Calculated properties

ωB97M-V//ωB97X-D3(BJ) gives gaseous SnMe3(acac) (name: (acetylacetonato)trimethyltin) a carbon 2p content of the orbital vacated by vertical electron removal of 61 %, an oxygen 2p content of the orbital vacated by vertical electron removal of 34 % and an RMS radius of the vertically ionized orbital of 1.8 Å.
ωB97M-V//ωB97X-D3(BJ) predicts that gaseous IrCp(CO)(CNMe) (name: carbonyl(cyclopentadienyl)(methyl isocyanide)iridium) has a carbon 2p content of the orbital vacated by vertical electron removal of 49 %, an iridium 5d content of the orbital vacated by vertical electron removal of 33 %, a nitrogen 2p content of the orbital vacated by vertical electron removal of 8 %, an oxygen 2p content of the orbital vacated by vertical electron removal of 6 % and an RMS radius of the vertically ionized orbital of 2.2 Å.
ωB97M-V//ωB97X-D3(BJ) predicts that gaseous ZnMe2(OMe2) (name: (dimethyl ether)dimethylzinc) has a carbon 2p content of the orbital vacated by vertical electron removal of 86 %, a carbon 2s content of the orbital vacated by vertical electron removal of 7 %, a fraction of the vertically ionized orbital outside the occupied free-atom shells of 5 % and an RMS radius of the vertically ionized orbital of 2.0 Å.
ωB97M-V//ωB97X-D3(BJ) gives gaseous InMe2(CH2Ph) (name: (benzyl)dimethylindium) a carbon 2p content of the orbital vacated by vertical electron removal of 87 %, an indium 5p content of the orbital vacated by vertical electron removal of 6 % and an RMS radius of the vertically ionized orbital of 2.4 Å.
ωB97M-V//ωB97X-D3(BJ) predicts that gaseous SnF4(C2H4) (name: (ethylene)tetrafluorotin) has a carbon 2p content of the orbital vacated by vertical electron removal of 80 %, a fluorine 2p content of the orbital vacated by vertical electron removal of 15 %, a fraction of the vertically ionized orbital outside the occupied free-atom shells of 4 % and an RMS radius of the vertically ionized orbital of 1.6 Å.
ωB97M-V//ωB97X-D3(BJ) predicts that gaseous CH2FCHF (name: 1,2-difluoroethyl radical) has a carbon 2p content of the orbital vacated by vertical electron removal of 72 %, a fluorine 2p content of the orbital vacated by vertical electron removal of 20 % and an RMS radius of the vertically ionized orbital of 1.3 Å.
ωB97M-V//ωB97X-D3(BJ) predicts that gaseous In(MeCp)Me (name: methyl(methylcyclopentadienyl)indium) has a carbon 2p content of the orbital vacated by vertical electron removal of 41 %, an indium 5s content of the orbital vacated by vertical electron removal of 34 %, an indium 5p content of the orbital vacated by vertical electron removal of 17 % and an RMS radius of the vertically ionized orbital of 2.3 Å.
ωB97M-V//ωB97X-D3(BJ) gives gaseous Cu(acac)2 (name: bis(acetylacetonato)copper) a carbon 2p content of the orbital vacated by vertical electron removal of 56 %, an oxygen 2p content of the orbital vacated by vertical electron removal of 37 % and an RMS radius of the vertically ionized orbital of 2.0 Å.
ωB97M-V//ωB97X-D3(BJ) gives gaseous SiEt4 (name: tetraethylsilane) a carbon 2p content of the orbital vacated by vertical electron removal of 65 %, a silicon 3p content of the orbital vacated by vertical electron removal of 16 %, a hydrogen 1s content of the orbital vacated by vertical electron removal of 14 % and an RMS radius of the vertically ionized orbital of 2.3 Å.
ωB97M-V//ωB97X-D3(BJ) gives gaseous 4-CF3C6H4NH2 (name: 4-(trifluoromethyl)aniline) a carbon 2p content of the orbital vacated by vertical electron removal of 66 %, a nitrogen 2p content of the orbital vacated by vertical electron removal of 29 % and an RMS radius of the vertically ionized orbital of 2.1 Å.
ωB97M-V//ωB97X-D3(BJ) gives gaseous Hdmpd (name: 2,4-dimethyl-1,3-pentadiene) a carbon 2p content of the orbital vacated by vertical electron removal of 90 %, a hydrogen 1s content of the orbital vacated by vertical electron removal of 9 % and an RMS radius of the vertically ionized orbital of 2.0 Å.
ωB97M-V//ωB97X-D3(BJ) gives gaseous Ni(MeCp)(OH) (name: hydroxo(methylcyclopentadienyl)nickel) (remark: spin-contaminated) a carbon 2p content of the orbital vacated by vertical electron removal of 78 %, a nickel 3d content of the orbital vacated by vertical electron removal of 12 % and an RMS radius of the vertically ionized orbital of 1.9 Å.
ωB97M-V//ωB97X-D3(BJ) predicts that gaseous TiF4(py) (name: tetrafluoro(pyridine)titanium) has a carbon 2p content of the orbital vacated by vertical electron removal of 98 % and an RMS radius of the vertically ionized orbital of 1.7 Å.
ωB97M-V//ωB97X-D3(BJ) predicts that gaseous SnH3(OSiMe3) (name: trihydrido(trimethylsiloxo)tin) has a carbon 2p content of the orbital vacated by vertical electron removal of 41 %, an oxygen 2p content of the orbital vacated by vertical electron removal of 40 %, a hydrogen 1s content of the orbital vacated by vertical electron removal of 9 % and an RMS radius of the vertically ionized orbital of 2.0 Å.
ωB97M-V//ωB97X-D3(BJ) gives gaseous Co(acac)2 (name: bis(acetylacetonato)cobalt) (remark: spin-contaminated) a carbon 2p content of the orbital vacated by vertical electron removal of 52 %, an oxygen 2p content of the orbital vacated by vertical electron removal of 39 %, a cobalt 3d content of the orbital vacated by vertical electron removal of 5 % and an RMS radius of the vertically ionized orbital of 2.0 Å.
ωB97M-V//ωB97X-D3(BJ) gives gaseous SiMe3(iPr) (name: isopropyltrimethylsilane) a carbon 2p content of the orbital vacated by vertical electron removal of 62 %, a hydrogen 1s content of the orbital vacated by vertical electron removal of 19 %, a silicon 3p content of the orbital vacated by vertical electron removal of 15 % and an RMS radius of the vertically ionized orbital of 1.9 Å.